First-principles data

PET-MAD-S 1.6 (machine-learned potential) gives a neutral vacant Ga site (Va_Ga) (site 1 of 3) in Ga3B2P5 (space group R3m) (30-atom cell, μi = μi(pure element)) a defect formation energy of 3.37 eV. rev-vdW-DF2 gives neutral antisite Zr on the Ir sublattice (Zr_Ir) in Zr4IrGa (space group I422) (24-atom cell, μi = μi(pure element)) (remark: doubtful: it includes the strain energy of another functional's geometry) a defect formation energy of 2.45 eV. SevenNet-0 (machine-learned potential) predicts that a neutral vacant Cl site (Va_Cl) in K2SCl6 (space group Fm-3m) (36-atom cell, μi = μi(pure element)) has a defect formation energy of 0.41 eV. PET-MAD-S 1.6 (machine-learned potential) predicts that neutral C in an interstitial position (C_i) in ZrBi (space group P4/nmm) (32-atom supercell, Zr-rich conditions) (remark: doubtful) has a defect formation energy of 0.73 eV. TM predicts that a neutral S-on-Pd antisite in PdGeS (space group Pca21) (24-atom cell, from the pure elements) (remark: doubtful: it includes the strain energy of another functional's geometry) has a defect formation energy of 0.92 eV. DFT-r2SCAN gives a neutral vacant Al site (Va_Al) in BaAu2AlSn (space group P4/nmm) (30-atom cell, μi = μi(pure element)) a defect formation energy of 1.20 eV. DFT-r2SCAN predicts that a neutral vacant Cu site (Va_Cu) (next to 4 Ag and 8 Cu) in Ag2Cu3 (space group P4_2/m) (30-atom supercell, Ag-rich conditions) has a defect formation energy of 1.02 eV. DFT-r2SCAN gives a neutral Ta vacancy (site 1 of 7) in Ta7NbN4 (space group P3m1) (48-atom cell, from the pure elements) a defect formation energy of 2.33 eV.